Simulation summary

Formula, Symmetry, Functional, Remark, Result
InGaBP3, P63mc, r2SCAN+rVV10, -, average volume per atom 18.8 Å3/atom
NiRh2, Immm, PBEsol, -, lowest zone-center optical phonon frequency (negative if imaginary) 160.0 1/cm; e-ph coupling constant 0.354; electronic mean free path ℓ at room temperature 4.761 nm
Nb3Co2Cu, P-3m1, PBEsol, without LO-TO splitting, highest optical phonon frequency at Γ 259 1/cm
ScLi2Sb, P4/mmm, PET-OMAD-S (machine-learned potential), -, formation energy per atom -0.55 eV per atom